Computed values

compound, symmetry, system, method, remark, result
MoS2Cl3, P21/c, "neutral Mo-on-Cl antisite (site 3 of 3), 24-atom cell", PBEsol+DMFT, -, largest lasting magnetic moment of any d shell in the paramagnetic regime 1.025 μB; maximum instantaneous local moment of a d shell 1.846 μB
Fe2Pd6Ag, -, "(001) film, about 8 Å thick (on the ordered crystal's own axes), with Mn for the outermost Fe", PBEsol+DMFT, -, largest lasting magnetic moment of any d shell in the paramagnetic regime 4.298 μB; maximum instantaneous local moment of a d shell 4.353 μB
TiFeP, Pnma, -, PBEsol+DMFT, -, largest lasting magnetic moment of any d shell in the paramagnetic regime 0.215 μB; maximum instantaneous local moment of a d shell 1.684 μB; mass enhancement m*/m 1.292
HfFePd6, "P63/mmc, no. 194", "neutral vacancy on the Hf sublattice, 32-atom cell", PBEsol+DMFT, -, largest lasting magnetic moment of any d shell in the paramagnetic regime 3.049 μB; maximum instantaneous local moment of a d shell 3.154 μB
V2WMoS8, P-6m2, -, PBEsol+DMFT, -, largest lasting magnetic moment of any d shell in the paramagnetic regime 0.481 μB; maximum instantaneous local moment of a d shell 1.810 μB
H2V2O5, C2/m, "(100) surface, 6.0 Å film", PBEsol+DMFT, -, largest lasting magnetic moment of any d shell in the paramagnetic regime 0.829 μB; maximum instantaneous local moment of a d shell 1.589 μB; mass enhancement m*/m 3.856
Y2Cu2Te, P-6m2, "Ni substituting for Cu (site 2 of 2), 1 in 12", PBEsol+DMFT, -, largest lasting magnetic moment of any d shell in the paramagnetic regime 0.026 μB; maximum instantaneous local moment of a d shell 1.009 μB
ZrVI6, "P-31m, no. 162", "Te replacing I, 1 in 18", PBEsol+DMFT, not the ground state, largest lasting magnetic moment of any d shell in the paramagnetic regime 3.027 μB; maximum instantaneous local moment of a d shell 3.178 μB
Ti4CrCN4, R-3m, "neutral N-on-C antisite, 40-atom cell", PBEsol+DMFT, "doubtful: differences from other cells or methods may come from unequal k-meshes, smearings or other settings", largest lasting magnetic moment of any d shell in the paramagnetic regime 2.113 μB; maximum instantaneous local moment of a d shell 2.567 μB
ZrVS2Se2, P2/m, -, PBEsol+DMFT, -, largest lasting magnetic moment of any d shell in the paramagnetic regime 1.043 μB; maximum instantaneous local moment of a d shell 1.961 μB; mass enhancement m*/m 1.843
BaLaNiBiO6, Cm, -, PBEsol+DMFT, -, largest lasting magnetic moment of any d shell in the paramagnetic regime 0.205 μB; maximum instantaneous local moment of a d shell 1.278 μB
La3Ti2N6, -, "slab cut parallel to the (101) plane, about 8 Å thick (on the ordered crystal's own axes), with V for the outermost Ti", PBEsol+DMFT, -, largest lasting magnetic moment of any d shell in the paramagnetic regime 0.000 μB; maximum instantaneous local moment of a d shell 1.609 μB
Fe3B2, "P4/mbm, no. 127", -, PBEsol+DMFT, -, largest lasting magnetic moment of any d shell in the paramagnetic regime 1.090 μB; maximum instantaneous local moment of a d shell 2.019 μB; mass enhancement m*/m 2.659
AuNiSb, "F-43m, no. 216", -, PBEsol+DMFT, -, largest lasting magnetic moment of any d shell in the paramagnetic regime 0.084 μB; maximum instantaneous local moment of a d shell 0.961 μB
CrRh2, "Cmcm, no. 63", "(010) face, 13.7 Å film", PBEsol+DMFT, -, largest lasting magnetic moment of any d shell in the paramagnetic regime 1.902 μB; maximum instantaneous local moment of a d shell 2.815 μB; mass enhancement m*/m 1.985
CrRhPt14, P4/mmm, -, PBEsol+DMFT, -, largest lasting magnetic moment of any d shell in the paramagnetic regime 3.320 μB; maximum instantaneous local moment of a d shell 3.603 μB
A15 Mo3Ir, -, -, PBEsol+DMFT, -, largest lasting magnetic moment of any d shell in the paramagnetic regime 0.122 μB; maximum instantaneous local moment of a d shell 1.768 μB
CuNi2GeO6, "R3, no. 146", "neutral vacancy on the O sublattice (site 2 of 2), 40-atom cell", PBEsol+DMFT, -, largest lasting magnetic moment of any d shell in the paramagnetic regime 1.726 μB; maximum instantaneous local moment of a d shell 1.821 μB
Hf2Co12P7, "P-6, no. 174", "neutral vacancy on the P sublattice (site 1 of 3), 42-atom cell", PBEsol+DMFT, -, largest lasting magnetic moment of any d shell in the paramagnetic regime 0.539 μB; maximum instantaneous local moment of a d shell 1.490 μB
TiMoCoAl, F-43m, "Nb substituting for Ti, 25% Nb", PBEsol+DMFT, -, largest lasting magnetic moment of any d shell in the paramagnetic regime 0.457 μB; maximum instantaneous local moment of a d shell 1.734 μB
Ir5Co, "P-62m, no. 189", "(10-10) face, 4.0 Å film", PBEsol+DMFT, not the ground state, largest lasting magnetic moment of any d shell in the paramagnetic regime 1.224 μB; maximum instantaneous local moment of a d shell 1.761 μB; mass enhancement m*/m 1.613
Mn2CoGe, "F-43m, no. 216", "Au replacing Co, 1 in 8", PBEsol+DMFT, -, largest lasting magnetic moment of any d shell in the paramagnetic regime 3.343 μB; maximum instantaneous local moment of a d shell 3.541 μB
WRu4Al3, "I4/mmm, no. 139", -, PBEsol+DMFT, -, largest lasting magnetic moment of any d shell in the paramagnetic regime 0.037 μB; maximum instantaneous local moment of a d shell 1.421 μB; mass enhancement m*/m 1.100
ScVO4, C2/c, "Ti substituting for Sc, 1 in 4", PBEsol+DMFT, -, largest lasting magnetic moment of any d shell in the paramagnetic regime 0.986 μB; maximum instantaneous local moment of a d shell 1.617 μB
Sr2MnS2F2, "P-4m2, no. 115", "neutral vacancy on the Sr sublattice, 28-atom cell", PBEsol+DMFT, -, largest lasting magnetic moment of any d shell in the paramagnetic regime 4.422 μB; maximum instantaneous local moment of a d shell 4.496 μB
Sr3InCrO6, "R-3c, no. 167", -, PBEsol+DMFT, not the ground state, largest lasting magnetic moment of any d shell in the paramagnetic regime 2.915 μB; maximum instantaneous local moment of a d shell 3.053 μB
Mn6CN2, "P-31m, no. 162", -, PBEsol+DMFT, -, largest lasting magnetic moment of any d shell in the paramagnetic regime 2.244 μB; maximum instantaneous local moment of a d shell 2.844 μB
Pd8ON15, "R-3, no. 148", close pair, PBEsol+DMFT, -, largest lasting magnetic moment of any d shell in the paramagnetic regime 0.080 μB; maximum instantaneous local moment of a d shell 0.969 μB
Ni5Si, Cmmm, "(010) surface, 5.1 Å film", PBEsol+DMFT, -, largest lasting magnetic moment of any d shell in the paramagnetic regime 0.244 μB; maximum instantaneous local moment of a d shell 1.009 μB; mass enhancement m*/m 1.974
RhMn3Se8, "P-3m1, no. 164", -, PBEsol+DMFT, -, largest lasting magnetic moment of any d shell in the paramagnetic regime 3.107 μB; maximum instantaneous local moment of a d shell 3.351 μB
WMoGeSi3, "P4/mmm, no. 123", "neutral vacancy on the Si sublattice (next to 1 Mo, 5 Si and 4 W), 48-atom cell", PBEsol+DMFT, -, largest lasting magnetic moment of any d shell in the paramagnetic regime 0.102 μB; maximum instantaneous local moment of a d shell 1.700 μB
Fe2PtNi, "I4/mmm, no. 139", "(100) face, 3.6 Å film", PBEsol+DMFT, -, largest lasting magnetic moment of any d shell in the paramagnetic regime 2.875 μB; maximum instantaneous local moment of a d shell 2.987 μB